Relaxed structures from a DFT study of the reaction MoH2Cp2* → MoHCp2* + H* on Si-terminated tetragonal MoSi2(112) precovered with 7.3 H per nm²

They can include metastable forms and reference structures, such as a clean host or a free molecule. Learned potentials proposed many of the starting structures, and made any amorphous part.

A slab (H12Mo32Si80), relaxed in rev-vdW-DF2 with the first 64 atoms held:
124
Lattice="12.8556 0 0 -0.0108 12.8556 0 0 0 27.5" pbc="T T F"
Si 0.033 0.033 6
Si 6.461 0.033 6
Si 3.244 3.247 6
Si 9.672 3.247 6
Si 0.028 6.461 6
Si 6.456 6.461 6
Si 3.239 9.675 6
Si 9.667 9.675 6
Si 4.03 0.817 6.673
Si 10.458 0.817 6.673
Si 0.814 4.031 6.673
Si 7.242 4.031 6.673
Si 4.025 7.245 6.673
Si 10.453 7.245 6.673
Si 0.808 10.459 6.673
Si 7.236 10.459 6.673
Mo 1.63 1.631 7.321
Mo 8.058 1.631 7.321
Mo 4.841 4.845 7.321
Mo 11.269 4.845 7.321
Mo 1.624 8.059 7.321
Mo 8.052 8.059 7.321
Mo 4.836 11.273 7.321
Mo 11.263 11.273 7.321
Si 5.657 2.445 7.968
Si 12.085 2.445 7.968
Si 2.44 5.659 7.968
Si 8.868 5.659 7.968
Si 5.652 8.873 7.968
Si 12.079 8.873 7.968
Si 2.435 12.087 7.968
Si 8.863 12.087 7.968
Si 0.015 0.015 8.641
Si 6.443 0.015 8.641
Si 3.226 3.229 8.641
Si 9.654 3.229 8.641
Si 0.01 6.443 8.641
Si 6.438 6.443 8.641
Si 3.221 9.657 8.641
Si 9.649 9.657 8.641
Mo 4.042 0.829 9.289
Mo 10.47 0.829 9.289
Mo 0.826 4.043 9.289
Mo 7.253 4.043 9.289
Mo 4.037 7.257 9.289
Mo 10.465 7.257 9.289
Mo 0.82 10.471 9.289
Mo 7.248 10.471 9.289
Si 1.642 1.643 9.937
Si 8.069 1.643 9.937
Si 4.853 4.857 9.937
Si 11.281 4.857 9.937
Si 1.636 8.071 9.937
Si 8.064 8.071 9.937
Si 4.847 11.285 9.937
Si 11.275 11.285 9.937
Si 5.639 2.427 10.609
Si 12.066 2.427 10.609
Si 2.422 5.641 10.609
Si 8.85 5.641 10.609
Si 5.633 8.855 10.609
Si 12.061 8.855 10.609
Si 2.417 12.069 10.609
Si 8.845 12.069 10.609
Mo 0.022 0.029 11.273
Mo 6.454 0.01 11.271
Mo 3.227 3.236 11.267
Mo 9.668 3.22 11.257
Mo 0.025 6.431 11.265
Mo 6.432 6.462 11.253
Mo 3.228 9.665 11.275
Mo 9.64 9.668 11.265
Si 7.241 4.018 11.849
Si 4.02 0.821 11.88
Si 10.466 0.804 11.883
Si 0.799 4.04 11.886
Si 4.029 7.235 11.888
Si 10.438 7.236 11.867
Si 0.812 10.448 11.88
Si 7.229 10.46 11.881
Si 1.628 1.623 12.732
Si 8.054 1.628 12.727
Si 4.839 4.865 12.719
Si 11.279 4.857 12.747
Si 1.599 8.057 12.74
Si 4.841 11.272 12.73
Si 11.264 11.262 12.713
Si 8.058 8.042 12.761
Mo 8.824 5.62 13.15
Mo 12.046 8.834 13.12
Mo 5.634 2.403 13.159
Mo 12.044 2.414 13.204
Mo 2.409 5.616 13.207
Mo 5.612 8.853 13.203
Mo 8.844 12.036 13.208
Mo 2.397 12.064 13.212
Si 3.3 3.189 13.838
Si 9.632 3.293 13.825
Si 9.732 9.614 13.845
Si 3.169 9.713 13.847
Si 12.835 0.051 13.853
Si 0.052 6.455 13.87
Si 6.397 6.501 13.858
Si 6.494 12.848 13.854
Si 7.001 4.156 14.308
Si 4.227 0.515 14.502
Si 10.159 1.008 14.494
Si 1.018 3.715 14.491
Si 10.581 7.014 14.466
Si 3.715 7.437 14.497
Si 7.418 10.163 14.488
Si 0.478 10.606 14.487
H 12.207 2.885 14.89
H 2.881 5.765 14.894
H 5.714 9.363 14.883
H 9.334 12.206 14.891
H 2.536 12.542 14.897
H 4.265 0.616 16
H 10.235 1.082 15.991
H 1.07 3.799 15.989
H 10.523 7.077 15.973
H 3.842 7.473 15.992
H 7.48 10.238 15.986
H 0.563 10.616 15.993
